Computed values

| Crystal | Symmetry | Theory | Result |
|---|---|---|---|
| lanthanum iridium silicide (LaIr$_2$Si) | Cmcm | DFT (r2SCAN) | electrons per atom (filled shells, La 5d) 2.1; band centre from the Fermi level (filled shells, La 5d) -2.93 eV; electrons per atom (filled shells, La 4f) 0.2; band centre from the Fermi level (filled shells, La 4f) -1.99 eV; electrons per atom (filled shells, Ir 5d) 8.1; band centre from the Fermi level (filled shells, Ir 5d) -2.93 eV |
| Au$_2$Ga$_2$Bi intermetallic | I4/mmm | DFT (r2SCAN) | unscreened plasma energy of free electrons 7.27 eV; least unscreened plasma energy over polarisations 6.11 eV; lowest plasmon 11.76 eV; plasmonic quality −ε1/ε2 at 633 nm 0.76; sunlight absorbed by an opaque piece 24 %; daylight through a 10 nm film 16 % |